Simulation summary

clean Mo(110) surface after addition of 10.7 H/nm², recoil ejection of Mo from the surface, surface-normal outward recoil, Er = 8.651 eV, Mo with 10 Mo-Mo / 3 Mo-H bonds to the surface, 1.06 Å below the topmost atom, lateral cell 0.84 nm², 0 K, one trajectory by r2SCAN molecular dynamics → normal translational energy En of Mo at time 13.95 fs 7.35 eV, normal translational energy En of Mo at time 27.15 fs 6.10 eV, normal translational energy En of Mo at time 42.55 fs 4.85 eV, normal translational energy En of Mo at time 57.95 fs 3.72 eV, normal translational energy En of Mo at time 77.75 fs 2.55 eV, normal translational energy En of Mo at time 104.15 fs 1.55 eV